Simulation summary

Within PBE0-D3(BJ)/SMD//B3LYP-D4 with 12 explicit outer waters, the aqueous half-reaction [CeF4(H2O)4] + e⁻ ⇌ [CeF4(H2O)4]⁻ (remark: the method's mean absolute error on like measurements is 0.19 V) is found to have a standard redox potential (vs. SHE) of 1.01 V. the aqueous half-reaction [Ru(HO2)2(H2O)4]²⁺ + e⁻ ⇌ [Ru(HO2)2(H2O)4]⁺ (ligand, in any protonation state: peroxide) was studied in ωB97M-V/C-PCM//B3LYP-D4 with no outer waters and a literature proton hydration energy (remark: the same calculation in ωB97M-V/SMD missed its lab check), where its standard redox potential (vs. SHE) equals 1.87 V.